Simulation summary

* Ni7Ir (Fm-3m): HISS density of states within about 0.4 eV of the Fermi level 0.298 states/eV per atom, spin polarisation near the Fermi level -37.23 %, largest spin moment on one atom 1.093 μB
* ordered Cs0.5Rb0.5BiS2 (C2), (100) face, 19.6 Å film: r²SCAN surface energy 0.22 J/m2